First-principles data

compound & system & functional & remark & ΔETS (vs. separated reactants) [eV] & Ea from the adsorbed state [eV] \\
\hline
amorphous SiO2 with 4.1 OH per nm² & reaction [C2H3O2]* + WCl5 → Cl* + [C2H3O2]WCl4 at a full inhibitor layer of acetic acid (bound by AcOH + OH* → C2H3O2* + H2O; 3.4 per nm²), 1.45 nm² cell & optB88-vdW//r²SCAN+rVV10 & not checked against measurements; an unconfirmed saddle; one patch of a glass that a learned potential made; the slab has a lower form & 0.32 & 1.65 \\